First-principles data

Formula, Space group, Case, Functional, "Mean LTC at 300 K (phonon Boltzmann equation, machine-learned force field) [W m⁻¹ K⁻¹]", "Lattice contribution to the thermal conductivity at 300 K, maximum over all directions (Boltzmann transport, machine-learnt potential) [W m⁻¹ K⁻¹]", Lowest directional lattice thermal conductivity at 300 K from the Boltzmann transport equation with a machine-learning interatomic potential [W m⁻¹ K⁻¹], "Lattice thermal conductivity anisotropy ratio κ_max/κ_min at 300 K (BTE, machine-learned potential)", "Mean lattice contribution to the thermal conductivity at 300 K with all elements monoisotopic (Boltzmann equation, machine-learnt potential) [W m⁻¹ K⁻¹]", Average phonon linewidth-to-frequency ratio at 300 K from the Boltzmann transport equation with a machine-learned interatomic potential [%]
Ba2ZnBi2, Ibam, temperature: 300, "Boltzmann equation in PET-MAD, on a structure that the potential relaxed and DFT didn't", 1.02, 1.21, 0.87, 1.39, 1.03, 2.6